According to DFT-HSE06, an O vacancy in amorphous In-Sn oxide (In:Sn = 9:1) (mean over 8 sites with 4 In around the O site, Fermi level at the conduction band minimum, against ½O2) (remark: a learned potential made the glass; not checked against measurements) has a defect formation energy, q = +2 of 1.66 eV.
According to HISS, hydrogen interstitial near the heterointerface of an amorphous La2O3 film on amorphous HfO2 (depth 2.6 Å in a-HfO2 from interface 1, 1 O bonds at charge +1, 1 Hf + 2 La bonds at charge -1, Fermi level at the a-La2O3 valence-band maximum, referenced to H2 molecules) (remark: one site in one model; its depth differs with its charge; not checked against measurements) has a formation energy (q = -1) of 3.70 eV.
At the DFT-r2SCAN level, oxygen interstitial near the heterointerface of an amorphous HfO2 film on amorphous In2O3 (2.9 Å into the amorphous In2O3 from interface 2, bonded to 1 Hf + 2 In at charge +1, bonded to 4 In at charge -2, Fermi level at the VBM of amorphous In2O3, against O2 molecules) (remark: one site in one model; its depth differs with its charge; not checked against measurements) shows a formation energy (q = -1) of 2.29 eV.
At the HISS level, a Ge vacancy near the interface of HfO2/SiO2 on Si0.75Ge0.25(001) strained in-plane to Si (7.3 Å into the Si0.75Ge0.25 from interface 4, the lower (001) face of Si0.75Ge0.25 against SiO2, at a site bonded to 1 Ge + 3 Si, Fermi level at the VBM of Si0.75Ge0.25, against Ge) (remark: one site in one model; the defect moves or rebonds away from this site; not converged with the cell's size; not checked against measurements) shows a formation energy (q = -1) of 4.52 eV and a formation energy (q = -2) of 5.43 eV.
At the RPBE//rev-vdW-DF2 level, Al(CH3) adsorbed on Al/Rh-terminated RhAl(110) precovered with 8.9 C per nm² (1.01 nm² cell) (remark: the same calculation in rev-vdW-DF2 missed its lab check on clean surfaces; the surface itself rearranges; the layer rearranges into a lower form than its reference; may include a further rebuilding of the surface; the layer is metastable) shows a ΔE_f (vs. Al(s), CH4(g), H2(g)) of -1.40 eV and a change in adsorption energy relative to the clean surface (positive = weaker binding) of -0.76 eV.
According to RPBE//rev-vdW-DF2, Al(CH3CH(CH2)CH3)2Cp adsorbed on Al-terminated D023-ZrAl3(110) (remark: the same calculation in rev-vdW-DF2 missed its lab check; some starts fell apart, so it may be short-lived) has a formation energy referenced to the free CpAl(CH3CH(CH2)CH3)2 molecule of 0.57 eV and a ΔE_f (vs. Al(s), CH4(g), H2(g)) of 13.42 eV.
At the optB88-vdW//rev-vdW-DF2 level, Ir(100) with adsorbed cyclo-C(O)CCHCHCHCH (remark: the same calculation in rev-vdW-DF2 missed its lab check) shows a ΔE_f (vs. H2O(g), CH4(g), H2(g)) of 5.76 eV.
At the HISS level, a Ga vacancy near the interface of an Al2SiO5 layer on a GaN(0001) substrate (GaN/Al2SiO5, Ga-polar (0001) GaN at interface 1, 6.1 Å into GaN, 4×N coordination, E_F at VBM of GaN, against α-Ga) (remark: one site in one model; the defect moves or rebonds away from this site; not converged with the cell's size; a hybrid's energy for a metal is a doubtful reference; not checked against measurements) shows a formation energy (q = +3) of 3.83 eV.
At the HISS level, a Si vacancy near the interface of HfO2/SiO2 on Si (110) (0.8 Å into the Si from interface 1, the upper (110) face of Si against SiO2, at a site bonded to 1 O + 3 Si, Fermi level at the VBM of Si, against Si) (remark: one site in one model; not checked against measurements) shows a formation energy (q = +2) of 2.19 eV.
According to RPBE//rev-vdW-DF2, adsorbed CH3CHOH on Rh(111) (cyclopentadienyl precoverage 1.9 nm⁻²) (A = 1.57 nm²) (remark: the same calculation in rev-vdW-DF2 missed its lab check on clean surfaces) has a ΔE_f (vs. CH4(g), H2O(g), H2(g)) of 2.71 eV.
According to DFT-HSE06, a-In2O3:O_i (site where the defect resides as a peroxide in charge state 0, first O coordinated by In (2.17, 2.46, 2.46 Å), second O by In (2.12, 2.22 Å), Fermi level at the conduction band minimum, relative to ½O2) (remark: a learned potential made the glass; not checked against measurements, and a related check on crystals missed; a single hole may be bound too weakly; one site in one model; may include the glass's own relaxation) has a defect formation energy, q = -1 of 0.46 eV.
At the optB88-vdW//rev-vdW-DF2 level, CHCHC* on Al-terminated Ni2Al3(10-11) (remark: the same calculation in rev-vdW-DF2 missed its lab check) shows a reaction energy of formation from gaseous CH4 and gaseous H2 of 2.98 eV.
According to HISS, interstitial Zn near the interface of a-SiO2 on a-InGaZnO4 (interface model 2) (3.9 Å into the amorphous SiO2 from interface 2, bonded to 3 O at charge +2, unbonded at charge 0, Fermi level at the VBM of amorphous InGaZnO4, against hcp Zn) (remark: one site in one model; not converged with the cell's size; its depth differs with its charge; a hybrid's energy for a metal is a doubtful reference; not checked against measurements) has a formation energy (q = +2) of -7.19 eV.
At the optB88-vdW//rev-vdW-DF2 level, OOH(ads) on O-precovered Mo(110) with an O areal density of 10.7 × 10^14 cm⁻² (A = 1.12 nm²) (remark: the same calculation in rev-vdW-DF2 missed its lab check on clean surfaces; a bond is so stretched that an adsorbate may be little more than its pieces; a pose with a barely broken bond is lower; includes a transfer of charge that depends on the cell, and is probably overstated; an adsorbed state may be short-lived; the layer has a lower arrangement that the search missed) shows a reaction energy of formation from gaseous H2O and gaseous H2 of 1.75 eV.
According to HISS, O-site N in amorphous In-Zn mixed oxide ([In]:[Zn] = 5:1) (relative to half a molecule each of N2 and O2, electron chemical potential at the CBM, O site originally bonded to In at 2.05, 2.09 and 2.09 Å) (remark: a learned potential made the glass; not checked against measurements, and a related check on crystals missed; a single hole may be bound too weakly; one site in one model; may include the glass's own relaxation) has a defect formation energy, q = 0 of 4.66 eV.
At the rev-vdW-DF2 level, Ni(dmap) adsorbed on Ni/Si-terminated NiSi(111) precovered with 10.4 O per nm² (1.54 nm² cell, dmap: 1-dimethylamino-2-propoxide) (remark: this method missed its lab check on clean surfaces; the surface itself rearranges; the layer rearranges into a lower form than its reference; the layer has a lower arrangement that the search missed; may include a further rebuilding of the surface) shows a ΔE_f (vs. Ni(s), CH4(g), H2O(g), NH3(g), H2(g)) of 1.69 eV.